Calculated properties

Ta solute at the Σ9(221)[1-10] STGB in bcc Mo, ground-state solute position, one solute per 0.89 nm² of boundary; r²SCAN; minimum Ta-Mo distance from the solute: 2.75 Å; QTAIM charge of the Ta solute: 0.76 e; Voronoi volume of the Ta solute: 19.2 Å^3